Calculated properties

diamond(100)-(2×1), with one H on each dimer atom, after replacing 7.9 H per nm² by Br, reaction H(surface) + 1/2 Br2(g) → Br(surface) + 1/2 H2(g), 1.01 nm² cell by r2SCAN+rVV10 (remark: this method missed its lab check on metals) => mean differential reaction energy over the range from zero to this coverage 0.26 eV
gas-phase silylation Cu(dmap)2 + SiHCl3 → Cu(SiCl3)(dmap) + Hdmap, Hdmap: 1-dimethylamino-2-propanol, dmap: 1-dimethylamino-2-propoxide by ωB97X-D3(BJ) => R_Cu–O (reacting bond in reactant 1) 1.88 angstrom, Mayer bond order (MBO) of the reactive Cu–O bond in the first reactant 1.17, Hirshfeld charge q_Cu in reactant 1 0.57 e, H–Si bond length (reacting bond, second reactant) 1.47 angstrom, MBO(H–Si) for the reacting bond in the second reactant 0.94
interstitial H near the interface of nitrided SiO2 on Si(110), 5.1 Å inside a-SiO2 from interface 2, coordinated by 1 O (q = +1) or 1 Si (q = -1) by HSE06 hybrid DFT (remark: one site in one model; its depth differs with its charge; this method missed its lab check) => defect level (+1/-1) above E_V of silicon 0.78 eV, separation of the Si conduction-band bottom from the +1/-1 charge-state transition level, E_CBM − ε 0.34 eV, (+1/-1) charge transition level above the VBM of amorphous SiO2 4.35 eV, (+1/-1) charge transition level below the CBM of amorphous SiO2 3.12 eV
In-Ga-Zn oxide (amorphous, 2:1:3 metal atomic ratio), Zn atom (bonded to 5 O; 3.43 Å from the defect) at an O vacancy holding one H (charge +1; as H on metal; the missing O was bonded to 1 In, 1 Ga and 2 Zn; nearest metals Zn at 1.8 Å, Zn at 1.9 Å, In at 2.2 Å, Ga at 2.3 Å and Zn at 3.4 Å) by r2SCAN meta-GGA (remark: not checked against measurements; a learned potential made the glass; without the cell's charged background, about 0.2 eV higher per unit of positive charge; with the core hole its sign may differ) => Zn 1s binding energy shift without final-state effects, relative to the Zn average in the defect-free film 0.10 eV, initial-state zinc 1s core-electron binding energy minus that of the same atom without the defect 0.21 eV
4H-carborundum, Re_Si center, 4H polytype, charge +2, spin 1/2, on the quasi-cubic site of Si, about C1 symmetry, nucleus: Si with 4 C at 1.87 to 1.94 Å, 3.18 Å from the atom with the most spin by PBEsol on HSE06 geometries (remark: the isotropic part lacks core polarization) => ²⁹Si isotropic hyperfine coupling constant -29.2 MHz, silicon-29 dipolar hyperfine coupling constant (A∥ − A_iso)/2 -2.82 MHz
aqueous [Pt(C2H6NO)(OH)3(H2O)], octahedral, singlet, ligand bound by 1 alcohol O and 1 amine N; ligand, in any protonation state: ethanolamine by ωB97M-V/SMD//B3LYP-D4 with no outer waters => HOMO energy -9.492 eV, ε_LUMO (orbital may be diffuse) 0.440 eV, solvation energy ΔE_solv in implicit solvent -153.3 kJ mol⁻¹, dipole moment 9.04 D
Si,Ce-codoped polar orthorhombic Hf0.5Zr0.5O2 (Pca2₁) with 6.25% Si and 6.25% Ce on the cation sites, fully relaxed (zero stress), one Hf14Zr14Si2Ce2O64 SQS realization, single ferroelectric domain, Voigt axes 1 ∥ long lattice vector and 3 ∥ P counted from fluorite by DFT-LDA (remark: not checked against measurements) => 33 component of the piezoelectric strain tensor d -5.2 pm/V, 31 component of the piezoelectric strain tensor d 0.9 pm/V, 32 component of the piezoelectric strain tensor d -4.1 pm/V, 15 component of the piezoelectric strain tensor d -0.7 pm/V, 24 component of the piezoelectric strain tensor d 13.2 pm/V, effective thin-film piezoelectric constant d33,f, clamped in plane, along c -6.33 pm/V
Cl dopant at the O site of amorphous Ga-Zn-O with cation ratio Ga:Zn = 2:1 by DD-PBE0 (remark: a learned potential made the glass; not checked against measurements) => standard deviation over sites of the Fermi level, counted upwards from the conduction band minimum, at which the ion takes two electrons and parts into a neutral O vacancy and a distant ion (charge +1) 0.37 eV
hydroxylated (-111) face of monoclinic-phase HfO2 with singly coordinated OH at 2.3 nm⁻² and bridging OH at 2.3 nm⁻², band of the skeletal bend at S bonded to C and three O (mixed with the bend of OH bonded to two Hf; the higher in wavenumber of 2 such; 4 modes per cell) at the reacting site after the step OH* + MeSO3H → O3SMe* + H2O, computational cell 1.3 nm² in area by rev-vdW-DF2 (remark: such values missed their lab check in r2SCAN+rVV10; the product may have lower forms) => harmonic vibrational frequency (intensity-weighted average) 511 cm^-1
amorphous In-Zn-O with In:Zn = 1:5, O atom (bonded to 1 In and 3 Zn; to 4 Zn without the defect; 2.52 Å from the defect) at interstitial H (charge -1; as H on metal; nearest metals Zn at 1.7 Å, Zn at 1.7 Å, Zn at 1.9 Å, Zn at 3.1 Å and Zn at 3.2 Å) by HSE06 on r2SCAN geometries (remark: such values missed their lab check; a learned potential made the glass; usually not the lowest form at this charge; the sign means little, as η is near 1) => ¹⁷O quadrupole coupling constant (C_Q) -3.61 MHz
clean Cu2O(111) surface, Si atom (in SiH3; bonded to 3 H, and to O and Cu of the surface) of reacted SiH4 (split into SiH3 (on Cu and O) and H (on Cu)), surface concentration Γ = 0.81 nm⁻² by r2SCAN+rVV10 (remark: another termination may be more stable; the surface is metastable, as it has a lower form; includes a rearrangement of the slab; other products may be lower) => minimum bond distance r_min(Si–H) 1.48 angstrom, distance from Si to its farthest bonded H neighbor 1.60 angstrom, Si–O bond length to the surface 1.63 angstrom, Si–Cu bond length to the surface 2.52 angstrom, height above the topmost non-hydrogen atom of the adsorbate-free surface 1.4 angstrom
In-Ga-Zn oxide (amorphous, 3:2:1 metal atomic ratio), Zn atom (neighbours O at 1.93, 1.97 and 2.03 Å; H at 1.64 Å; nearest metal Zn at 3.12 Å; 1.64 Å from the defect) at an O vacancy holding one H (charge +1; as H on metal; the missing O was bonded to 1 In, 1 Ga and 1 Zn; nearest metals Ga at 1.8 Å, Zn at 1.9 Å, In at 2.3 Å, Ga at 3.2 Å and Ga at 3.5 Å) by r2SCAN meta-GGA (remark: not checked against measurements; a learned potential made the glass; without the cell's charged background, about 0.2 eV higher per unit of positive charge; with the core hole its sign may differ) => Zn 1s binding energy shift without final-state effects, relative to the Zn average in the defect-free film 0.90 eV, initial-state zinc 1s core-electron binding energy minus that of the same atom without the defect 0.59 eV
InAl3As4 (P-43m), Cl_As center, chemically ordered alloy by r2SCAN with HSE06 band edges => highest stable charge state 2 e, lowest stable charge state 0.00 e
hydrogenated amorphous silicon, with 10% H (modelled as H12Si108), reaction Si-H + CH3OH → Si-OCH3 + H2 of one molecule with one Si-H bond, at one 1.5 Å bond picked as typical, with the attacked Si bonded to H at 1.50, Si at 2.33, Si at 2.35 and Si at 2.48 Å, and the leaving H to 1 Si, before the molecule comes by r2SCAN+rVV10 (remark: a learned potential made the glass) => net Bader charge of the silicon atom under attack 0.65 e, Bader charge of the leaving hydrogen -0.62 e
β-trisilicon tetranitride, Ge_Si-P_Si pair, charge 0, spin 1/2, about C1 symmetry, nucleus: P with 4 N at 1.57 to 1.67 Å, part of the defect, 3.07 Å from the atom with the most spin by HSE06 hybrid DFT (remark: this charge is never the stable one) => Voronoi spin population of the atom 0.050 electrons, s-projected spin magnetization within the atom's PAW sphere 0.007 electrons, N_p↑ − N_p↓ in the atom's PAW sphere 0.021 electrons, d-projected spin magnetization within the atom's PAW sphere 0.018 electrons
cubic boron monoarsenide (F-43m), Sn_i migration, path: the lowest for long-range travel, charge 0 by HSE06 hybrid DFT (remark: not checked against measurements) => activation barrier for hopping 2.82 eV, ΔV_m (> 0 if the migration barrier rises under compression) -6.5 Å^3, minimum ∂E_m/∂ε_biax over orientations, (001) plane, tensile strain positive 54 meV/%, rate of change of the diffusion barrier with equibiaxial tensile strain in the (001) plane, highest value over orientations 159 meV/%, lowest (signed) strain coefficient of the migration energy among orientations, under uniaxial tension along [110] 24 meV/%, (∂E_m/∂ε)_max over orientations, uniaxial stress along [110], tension positive 104 meV/%
amorphous In-Ga oxide (In:Ga = 3:1), In atom (bonded to 5 O at 2.09 to 2.22 Å) (the lower in coupling of 2 such), defect-free, quenched sample 6 by HSE06 on r2SCAN geometries (remark: such values missed their lab check, which had only other elements; a learned potential made the glass) => ¹¹⁵In nuclear quadrupole coupling constant (C_Q) 161 MHz
bare Ru(0001) slab, C atom (bonded to 3 H and N; one of 4 alike) of intact adsorbed Mo(NtBu)2(NMe2)2, surface concentration Γ = 0.63 nm⁻² by PBEsol ΔSCF on r2SCAN+rVV10 geometries (remark: its lab check passed, but had no case like this; partly dissociated, with a bond stretched by over 18%) => C 1s core-level binding energy relative to E_F (calibrated against one experimental peak) 285.10 eV
wurtzite AlN (P63mc), B on Al's site next to interstitial H, charge 0, spin 1/2, about Cs symmetry, nucleus: Al with 4 N at 1.89 to 1.93 Å, 3.13 Å from the atom with the most spin, mean of 2 alike by r2SCAN on HSE06 geometries (remark: this charge is never the stable one; the isotropic part lacks core polarization) => ²⁷Al isotropic hyperfine coupling constant 21.1 MHz, ²⁷Al dipolar hyperfine coupling b (A_∥ = a_iso + 2b) 1.47 MHz
Cl occupying the oxygen site in amorphous 1:1:2 In-Ga-Zn oxide, O site whose first shell was Zn (1.94, 2.00 Å), In (2.12 Å) and Ga (2.14 Å), electron chemical potential at the CBM, atomic chemical potentials set by ½Cl2 and ½O2 by HISS (remark: a learned potential made the glass; not checked against measurements; one site in one model; includes a lasting rearrangement of the glass) => defect formation energy, q = +1 1.99 eV
polar Pca2₁ phase of Hf0.5Zr0.5O2 with 6.25 cat.% Ca and compensating vacancies on 3.12% of O sites, (111) epitaxial film, biaxial strain of -2%, alloy modelled by one Hf15Zr15Ca2O62 SQS, spatially uniform switching by oxygen transit through the metal planes, via Pbcm by r2SCAN+rVV10 => mean anion displacement relative to the cations 0.679 angstrom, effective charge per anion over the polarization reversal path -1.99 e
amorphous Y2O3, reaction Y-O + HCl → Y-Cl + H-O of one molecule with one Y-O bond, mean over 3 typical bonds by PBE0-D3(BJ) on r2SCAN+rVV10 geometries (remark: the same calculation in r2SCAN+rVV10 missed its lab check on reaction energies; a learned potential made the glass; the search is unsure in glasses with a metal; at some sites the attacked bond doesn't fully break; at some sites it includes a lasting rearrangement of the glass) => reaction energy relative to the gas-phase molecule and the pristine glass (negative = exothermic) -0.69 eV
bare Ta(110), Cl atom (bonded to Hf, and to Ta of the surface; one of 2 alike) of intact adsorbed HfCl4, coverage 0.81 per nm² by RPBE ΔSCF on r2SCAN+rVV10 geometries (remark: its lab check passed, but had no case like this; partly dissociated, with a bond stretched by over 18%) => Cl 2p3/2 core-level binding energy relative to E_F (calibrated against one experimental peak) 199.35 eV
TiSi2 (titanium disilicide) (Cmcm), Ge_i migration, a < c < b by r2SCAN meta-GGA (remark: not checked against measurements) => diffusion barrier along [001] 1.37 eV, migration barrier within the (010) plane 1.78 eV, migration energy for three-dimensional diffusion 1.88 eV, dissolution energy of Ge at the rate-limiting saddle point (reference: bulk germanium) 6.15 eV, ΔE (true interstitial − most stable form, on a host atom's site) 1.27 eV, interstitial migration energy E_m along a path that never takes a substitutional site 1.00 eV
chlorinated α-Al2O3(0001) (terminal Cl: 5.1 nm⁻², bridging OH: 5.1 nm⁻²), etch step *AlCl + HF(g) → *AlCl-F + H (on 1 O) (HF splitting its H-F bond), simulation box with 1.37 nm² in-plane area by r2SCAN+rVV10 => slab valence band maximum (VBM) including surface states, relative to vacuum, before reaction -8.77 eV, slab LUMO energy vs. vacuum before the reaction step -2.81 eV, change in the slab's outward dipole per simulation cell from the unreacted surface to the products before desorption -0.06 e Å
hydrogen-passivated Si(100)-2×1 surface with one hydrogen atom on each dimer atom, etch step (*Si)2(*SiH)Si• + Cl2(g) → (*Si)2(*SiH)SiCl + Cl(g) (the dangling bond taking Cl from Cl2), simulation box with 1.18 nm² in-plane area by r2SCAN+rVV10 (remark: not checked against measurements; without the halogen atom's spin-orbit coupling) => binding energy of the reactant to the surface (negative if bound) -0.30 eV
MgO (magnesium monoxide), N_O-Vac_Mg pair, q = -1, S = 1, near-C2v point group by HSE06 hybrid DFT => total spin-up minus spin-down population of the Mg atoms 0.07 electrons, total spin-up minus spin-down population of the N atoms 1.64 electrons, total spin-up minus spin-down population of the O atoms 0.30 electrons
In-Ga-Zn oxide (amorphous, 5:1:6 metal atomic ratio), O atom (bonded to 1 Ga and 2 Zn; to 1 In, 1 Ga and 1 Zn without the defect; 2.75 Å from the defect) at an O vacancy holding one H (charge -1; as H on metal; the missing O was bonded to 2 In and 2 Zn; nearest metals Zn at 1.8 Å, In at 1.9 Å, In at 1.9 Å, Zn at 2.5 Å and Zn at 3.1 Å) by r2SCAN meta-GGA (remark: not checked against measurements; a learned potential made the glass; the structure isn't a minimum in HSE06; metals trap two of the electrons, and in HSE06 such forms are almost never as stable as charge +1; without the cell's charged background, about 0.2 eV higher per unit of positive charge; with the core hole its sign may differ) => O 1s binding energy shift without final-state effects, relative to the O average in the defect-free film -0.20 eV, initial-state oxygen 1s core-electron binding energy minus that of the same atom without the defect 0.14 eV
hydroxylated α-cristobalite SiO2(101) (single silanols, 4.9 OH/nm²), V atom (in C6H13O3V; bonded to 3 O, and to 2 O of the surface) of the adsorbed product of the step O-VO(OiPr)2* + H → O-VO(OiPr)(OCMe2)* + H2 (earlier: VO(OiPr)3 binds at O-H and loses OiPr as iPrOH), surface concentration Γ = 0.61 nm⁻² by r2SCAN on r2SCAN+rVV10 geometries (remark: the product may have lower forms) => ground-state Bader charge of V 2.05 e, final-state Bader charge of V, including the core-hole charge 1.89 e, spin magnetic moment localised on the vanadium site in the ground state (GS) 0.99 μ_B, local spin magnetic moment on V in the core-hole state 1.15 μ_B, core-hole-induced increase in the adsorbate's Bader electron count (overestimates CT) 0.31
elementary step MoO2Br2* → MoOBr2* + O* on tetragonal MoSi2(112) (Si termination) with CH3 pre-adsorbed at 6.5 per nm², slab area 1.24 × 10⁻¹⁴ cm² per cell by rev-vdW-DF2 (remark: the layer has a lower arrangement that the search missed; the saddle has no imaginary mode on a rigid slab; the surface itself rearranges; the layer rearranges into a higher form than its reference, and a lower one may exist; may include a further rebuilding of the surface) => breaking Mo-O bond distance at the TS 2.89 angstrom, q_Bader(ads) at the TS -3.44 e, ZPE correction to the forward barrier -0.02 eV
GaAl7N8 (Cm), Ag on Al's site, an ordered alloy, on the 2a site with 4 N neighbours at a mean 1.90 Å by G₀W₀@r2SCAN + r2SCAN relaxation energies (remark: less sure for a partly filled d or f shell; the host's gap may be too narrow; not converged with the cell's size; not checked against measurements) => (-/2-) defect level above the top of the valence band 2.77 eV
hydrogen-terminated Si(001)-2×1 surface, reaction CH3(g) + H* → CH4(g) (abstraction by a radical) at a surface Ge atom next to Si, simulation box cross-sectional area: 2.36 nm2 by r2SCAN+rVV10 (remark: its k-points omit Γ, so the gap may be too wide) => calculated thin-slab band gap including surface states before the reaction 1.98 eV, calculated transition-state bandgap of the thin slab with surface states included 1.97 eV, calculated electronic gap of the thin slab model with its surface states following the reaction and release of any volatile product 1.02 eV